First-principles data

Formula; Symmetry; Functional; Depth of the opposite-spin VBM below the overall VBM [eV]; Energy separation between the spin-up and spin-down conduction band minima [eV]
FeNi2BiO6; R3; r2SCAN+U; 0.09; 0.19
TiPO4; C2/c; r2SCAN+U; 2.93; 1.32
PuLi2O4; Pnma; r2SCAN+U; 0.69; 0.92
VEuKO4; Cmcm; DFT (r2SCAN); 3.79; 0.43
C16H20MnN2O18; P-1; r2SCAN+U+rVV10; 1.61; 0.01
VYS3; Pnma; DFT (r2SCAN); 0.50; 0.84
C8H13BaCoNO10; P-1; r2SCAN+U+rVV10; 0.46; 0.47
V2CrCsO7; P2/c; r2SCAN+U; 1.08; 0.00
Ti3Sn2VP6O24; R3; r2SCAN+U; 2.39; 0.52
columbite-type V2NiO6; -; r2SCAN+U; 0.12; 0.08
Cr2AgO6; P-1; r2SCAN+U; 0.85; 0.22
MgVP2O7; P-1; r2SCAN+U; 3.19; 0.20
FeSrNaF6; P212121; r2SCAN+U; 0.86; 2.76
Fe3(PO4)2·8H2O; C2/m; r2SCAN+U+rVV10; 0.00; 0.01
MgRh2RuO6; R3; DFT (r2SCAN); 0.28; 0.97
PuK5F9; Cmc21; r2SCAN+U; 0.72; 0.96